DFT results

- francium potassium yttrium bromide (Fr2KYBr6) (Fm-3m): PET-MAD-S 1.6+D3(BJ) (machine-learned potential) formation energy -2.27 eV/atom
- W-Ru-Cu-Al compound WRuCu2Al6 (C2), Fe_Cu (14-fold site), 1 in 6: BEEF-vdW (remark: doubtful: it includes the strain energy of another functional's geometry) substitution energy -0.24 eV
- beta-OsP4 (P-1): revM06 calculated widest gap near the Fermi level 3.779 eV, calculated gap between filled and empty levels 3.779 eV [experiment: band gap 0.6 eV (h, triclinic, powder, 450 to 500 K, thermal gap, twice the resistivity activation energy, resistivity vs temperature)]
- Cu2ZnGeTe4 (I-4), Na substituting for Ge, 1 in 4: DFT (r2SCAN) calculated gap between filled and empty levels 0.000 eV
- Mg2HfZrRh2Ga2 (P-4m2): MS0 calculated band gap 0.00 eV
- strontium manganese platinum silicide (Sr2MnPt3Si4) (C222): optB86b-vdW density of states within about 0.4 eV of the Fermi level 0.537 states/eV per atom, spin polarisation near the Fermi level -5.50 %, largest spin moment on one atom 2.955 μB
- lutetium scandium copper oxide (LuSc2CuO6) (P-1): DFT-PBEsol (remark: doubtful) hole mass (harmonic mean over directions) 1.268 m_e
- BeGaAlSe4 (I-4), Pb substituting for Al, 1 in 8: LMBJ calculated widest gap near the Fermi level 1.123 eV, calculated gap between filled and empty levels 0.093 eV
- InGa3ScAlN6 (R3), V_N^0 (next to 3 Ga and 1 In), 24-atom cell, from the pure elements: DFT (LDA) (remark: doubtful: it includes the strain energy of another functional's geometry) formation energy 3.30 eV
- calcium nickel germanide (CaNiGe) (P4/nmm), (100)-oriented surface, 6.2 Å film: DFT-PBEsol surface energy 1.01 J/m2
- Sn4Si9C (Cm): DFT-PBEsol volume 21.4 Å³/atom
- Rh-Ag-Zn compound RhAg3Zn4 (P4/mmm), (110)-oriented surface, 10.8 Å film: DFT (LDA) work function 4.53 eV
- AgCuF3 (Pnma), (100) surface, 5.5 Å film: DFT (r2SCAN) (remark: doubtful) largest spin moment on one atom 0.769 μB
- InGa4As4Sb (Cm), (010)-oriented surface, 4.1 Å film: HISS calculated band gap 2.25 eV
- chalcopyrite LiGaSe2: PET-MAD-S 1.6+D3(BJ) (machine-learned potential) formation energy -1.07 eV/atom
- rubidium lithium cadmium fluoride (Rb2LiCdF6) (Fm-3m): SevenNet-0 (machine-learned potential) shear modulus (Hill average) 13.34 GPa, Young's modulus (Hill average) 35.87 GPa, elastic constant C11 50.15 GPa, elastic constant C12 32.62 GPa, elastic constant C44 17.67 GPa, Poisson's ratio (Hill average) 0.345